DFT results

* (Li, Ga)-codoped w-ZnO with Li on 8.33% and Ga on 8.33% of cation sites, zero external stress, random alloy modelled by one Zn40Li4Ga4O48 SQS: r2SCAN+rVV10 (remark: the same calculation in HSE06 missed its lab check) calculated band-gap energy (counting any defect levels) 1.10 eV
* zinc blende ZnO with Be on 50% of the cation sites, stress-free, one quasi-random Zn24Be24O48 cell: DFT-LDA (remark: the same calculation in HSE06 missed its lab check) calculated band-gap energy (counting any defect levels) 2.54 eV